Simulation summary

crystal; symmetry; case; theory; remark; result
NbAg3; P4/nmm; -1.5% uniaxial strain along [001]; r2SCAN+rVV10; -; "density of states within about 0.2 eV of the Fermi energy 0.425 states/eV per atom; strain energy 1.387 meV per atom; uniaxial stress (+ tensile, − compressive) -1.614 GPa"
Pd3Co2In2; C2/m, No. 12; (100) in-plane biaxial strain of -3%; PBEsol+SOC; doubtful: the average over energy may be far from the value at the Fermi level itself, and can even change the other way; density of states within about 0.2 eV of the Fermi energy 0.838 states/eV per atom
BaAuSn3; I4mm; -1% biaxial strain in the (001) plane; MVS; -; density of states within about 0.2 eV of the Fermi energy 0.195 states/eV per atom
IrSnTe4; P2/m; -; LDA; -; density of states within about 0.2 eV of the Fermi energy 0.370 states/eV per atom
In2Pb; Fm-3m, No. 225; -; r2SCAN; doubtful; density of states within about 0.2 eV of the Fermi energy 0.265 states/eV per atom
Hf2IrSi2; P4/mbm; +3% shear strain between [100] and [001]; LDA; -; density of states within about 0.2 eV of the Fermi energy 0.424 states/eV per atom
RbKInSb; P-6m2, No. 187; -; revTPSS; -; density of states within about 0.2 eV of the Fermi energy 0.523 states/eV per atom
Sn4SiC3; R3m; -; HSE06; -; density of states within about 0.2 eV of the Fermi energy 0.278 states/eV per atom
MgSb4; P21/c, No. 14; -; PBEsol; -; "density of states within about 0.2 eV of the Fermi energy 0.169 states/eV per atom; Voigt–Reuss–Hill shear modulus 15.98 GPa; VRH-averaged elastic modulus E 41.59 GPa; νH 0.301; longitudinal sound velocity vl (polycrystalline) 3.196 km/s; isotropic aggregate VS 1.705 km/s"
W2Nb2CN; P3m1; -; r2SCAN; -; density of states within about 0.2 eV of the Fermi energy 0.458 states/eV per atom
Ti4CuNi; P4/mmm; at 2 GPa; PBEsol; -; density of states within about 0.2 eV of the Fermi energy 0.613 states/eV per atom
CdSn4S2Te3; I4/mmm, No. 139; -; HSE06; -; density of states within about 0.2 eV of the Fermi energy 0.182 states/eV per atom